{"formula": "a shorted capacitor of wurtzite AlN (0001) between Al(001) electrodes", "case": "8 cation planes thick, fcc Al strained to fit the film, abrupt single-domain model", "xc": "r2SCAN+rVV10", "remark": "the same calculation in HSE06 missed its lab check; an electrode reconstructed", "electron barrier (interface that the polarization points away from) [eV]": 2.27, "electron barrier (interface that the polarization points toward) [eV]": 2.31, "hole barrier (interface that the polarization points away from) [eV]": 2.66, "hole barrier (interface that the polarization points toward) [eV]": 2.62}
{"formula": "Pca2_1 Hf0.5Zr0.5O2(001) ferroelectric capacitor with Si-terminated CoSi2(001) electrodes under short-circuit boundary conditions", "case": "thickness 12 cation planes, ordered alloy, CoSi2 (fluorite structure) strained to the film, abrupt single-domain model, P relative to cubic fluorite", "xc": "HSE06 band edges on the r2SCAN+rVV10 line-up", "remark": "this method missed its lab check; the electrode is strained by up to 5.1%", "electron barrier (interface that the polarization points away from) [eV]": 1.97, "electron barrier (interface that the polarization points toward) [eV]": 1.94, "hole barrier (interface that the polarization points away from) [eV]": 3.78, "hole barrier (interface that the polarization points toward) [eV]": 3.81}
{"formula": "a shorted capacitor of tetragonal (P4mm) BaTiO3 (001) between Ir(001) electrodes", "case": "17 cation planes thick, ending in TiO2, fcc Ir strained to fit the film, abrupt single-domain model", "xc": "PBEsol on r2SCAN+rVV10 geometries", "remark": "the same calculation in HSE06 missed its lab check; carriers spilled into the film in r2SCAN+rVV10, so barriers and fields reflect a pinned band edge, not the interface", "electron barrier (interface that the polarization points away from) [eV]": 0.25, "electron barrier (interface that the polarization points toward) [eV]": -0.33, "hole barrier (interface that the polarization points away from) [eV]": 1.55, "hole barrier (interface that the polarization points toward) [eV]": 2.14}
{"formula": "a shorted capacitor of tetragonal (P4mm) PbTiO3 (001) between SrO-ended SrRuO3(001) electrodes", "case": "25 cation planes thick, ending in TiO2, cubic perovskite SrRuO3 strained to fit the film, abrupt single-domain model", "xc": "RPBE on r2SCAN+rVV10 geometries", "remark": "the same calculation in HSE06 missed its lab check; sensitive to spin; carriers spilled into the film in r2SCAN+rVV10, so barriers and fields reflect a pinned band edge, not the interface", "electron barrier (interface that the polarization points away from) [eV]": 1.44, "electron barrier (interface that the polarization points toward) [eV]": -0.30, "hole barrier (interface that the polarization points away from) [eV]": 0.26, "hole barrier (interface that the polarization points toward) [eV]": 2.00}
{"formula": "short-circuited SrRuO3(001)/wurtzite AlN(0001)/SrRuO3(001) capacitor with SrO-terminated electrodes", "case": "8 cation layers in the film, cubic perovskite-type SrRuO3 strained to the film's in-plane lattice, sharp-interface monodomain model", "xc": "LDA on r2SCAN+rVV10 geometries", "remark": "the same calculation in HSE06 missed its lab check; an electrode reconstructed; carriers spilled into the film in r2SCAN+rVV10, so barriers and fields reflect a pinned band edge, not the interface", "electron barrier (interface that the polarization points away from) [eV]": 4.47, "electron barrier (interface that the polarization points toward) [eV]": -0.04, "hole barrier (interface that the polarization points away from) [eV]": -0.35, "hole barrier (interface that the polarization points toward) [eV]": 4.17}
{"formula": "a shorted capacitor of polar (Pca21) Hf0.5Zr0.5O2 (001) between Ti-ended TiN(111) electrodes", "case": "8 cation planes thick, ordered alloy, at -1% biaxial strain, rock-salt TiN strained to fit the film, abrupt single-domain model, polarization counted from cubic fluorite", "xc": "PBEsol on r2SCAN+rVV10 geometries", "remark": "the same calculation in HSE06 missed its lab check", "electron barrier (interface that the polarization points away from) [eV]": 0.86, "electron barrier (interface that the polarization points toward) [eV]": 0.78, "hole barrier (interface that the polarization points away from) [eV]": 3.21, "hole barrier (interface that the polarization points toward) [eV]": 3.29}
{"formula": "Pca2_1 HfO2(111) ferroelectric capacitor with V-terminated VN(111) electrodes under short-circuit boundary conditions", "case": "6 cation monolayers, rocksalt VN epitaxially strained to the ferroelectric, atomically sharp interfaces, monodomain, P referenced to the Fm-3m fluorite phase", "xc": "PBEsol on r2SCAN+rVV10 geometries", "remark": "the same calculation in HSE06 missed its lab check; the electrode is strained by up to 7.3%; an electrode reconstructed", "electron barrier (interface that the polarization points away from) [eV]": 1.17, "electron barrier (interface that the polarization points toward) [eV]": 1.32, "hole barrier (interface that the polarization points away from) [eV]": 3.20, "hole barrier (interface that the polarization points toward) [eV]": 3.06}
{"formula": "(001)-oriented polar orthorhombic Hf0.5Zr0.5O2 (space group Pca2_1) between short-circuited (111)-oriented molybdenum electrodes", "case": "8 cation monolayers, no alloy disorder, single-domain state, abrupt contacts to bcc Mo strained onto the film, P defined relative to centrosymmetric cubic fluorite", "xc": "r2SCAN+rVV10", "remark": "the same calculation in HSE06 missed its lab check; the electrode is strained by up to 6.3%; an electrode reconstructed", "electron barrier (interface that the polarization points away from) [eV]": 1.40, "electron barrier (interface that the polarization points toward) [eV]": 2.19, "hole barrier (interface that the polarization points away from) [eV]": 3.23, "hole barrier (interface that the polarization points toward) [eV]": 2.44}
{"formula": "Cr(001)/P4mm-BaTiO3(001)/Cr(001) junction in short circuit", "case": "16 cation planes thick, ending in TiO2 below and BaO above, bcc Cr strained to fit the film, single domain, polarized away from the top interface, reached by spontaneous reversal from the opposite polarity", "xc": "spin-polarized r2SCAN+rVV10 on geometries relaxed without spin", "remark": "the same calculation in HSE06 missed its lab check; carriers spilled into the film in r2SCAN+rVV10, so barriers and fields reflect a pinned band edge, not the interface", "electron barrier (interface that the polarization points away from) [eV]": -0.48, "electron barrier (interface that the polarization points toward) [eV]": 0.05, "hole barrier (interface that the polarization points away from) [eV]": 2.72, "hole barrier (interface that the polarization points toward) [eV]": 2.19}
{"formula": "Pt(001)/P4mm-PbTiO3(001)/Pt(001) junction in short circuit", "case": "17 cation planes thick, ending in TiO2, fcc Pt strained to fit the film, abrupt single-domain model, with Nb in place of all the outermost cations at its top interface, polarized away from the top interface", "xc": "TASK on r2SCAN+rVV10 geometries", "remark": "the same calculation in HSE06 missed its lab check", "electron barrier (interface that the polarization points away from) [eV]": 0.55, "electron barrier (interface that the polarization points toward) [eV]": 0.73, "hole barrier (interface that the polarization points away from) [eV]": 2.01, "hole barrier (interface that the polarization points toward) [eV]": 1.83}
{"formula": "short-circuited Au(111)/wurtzite AlN(0001)/Au(111) capacitor", "case": "tFE = 8 cation layers, Au (FCC) strained to match the FE, single domain, abrupt metal/FE interfaces", "xc": "TASK on r2SCAN+rVV10 geometries", "remark": "the same calculation in HSE06 missed its lab check; the electrode is strained by up to 6.6%", "electron barrier (interface that the polarization points away from) [eV]": 5.05, "electron barrier (interface that the polarization points toward) [eV]": 3.89, "hole barrier (interface that the polarization points away from) [eV]": 0.93, "hole barrier (interface that the polarization points toward) [eV]": 2.09}
{"formula": "shorted parallel-plate capacitor made of (0001)-oriented WZ Al0.67Sc0.33N and (111)-oriented, titanium-terminated TiN electrodes", "case": "idealized single-domain stack with sharp interfaces, film of 12 cation planes with minority cations ordered in zigzag chains, its in-plane lattice imposed on TiN (NaCl prototype)", "xc": "r2SCAN+rVV10", "remark": "the same calculation in HSE06 missed its lab check; the electrode is strained by up to 5.6%", "electron barrier (interface that the polarization points away from) [eV]": 0.68, "electron barrier (interface that the polarization points toward) [eV]": 1.76, "hole barrier (interface that the polarization points away from) [eV]": 2.68, "hole barrier (interface that the polarization points toward) [eV]": 1.61}